Calculated properties

| Compound | Space group | Functional | Cell volume per atom [Å^3/atom] |
|---|---|---|---|
| Y2GaSi (yttrium gallium silicide) | Amm2 | r2SCAN | 22.8 |
| H3O8P2Rb3 | C2/m | r2SCAN | 14.2 |
| Ag2CuPuCl8 (silver copper plutonium chloride) | P-1 | r2SCAN+U+rVV10 | 23.9 |
| Tl4NpF10 (thallium neptunium fluoride) | C2/m | r2SCAN | 17.6 |
| CeN5PPm2 | I4/mcm | r2SCAN | 13.1 |
| KAcCuO3 (potassium actinium copper oxide) | C2/m | r2SCAN | 16.3 |
| CaMgCo2Ge2 (calcium magnesium cobalt germanide) | P-3m1 | r2SCAN | 17.1 |
| NH4ZnBr3 | P1 | r2SCAN+rVV10 | 19.4 |